When H interstitial in amorphous InGaZnO₄ (cooling rate 3 K/ps) (charge +1, hydroxyl O bonded to Zn at 2.00 and 2.05 Å and In at 2.21 Å, next O at 1.71 Å from H) is calculated with r²SCAN (remark: a learned potential made the glass; this method's wavenumbers just missed their lab check), the O-H stretching mode frequency (harmonic) is 3021 1/cm, the O–H distance is 1.001 angstrom and the QB(H) is 0.61 e.